Calculated properties

According to LDA, BaGaNi (No. 194) (remark: doubtful: it includes the strain energy of another functional's geometry) has a formation energy from the elements of -0.20 eV atom⁻¹.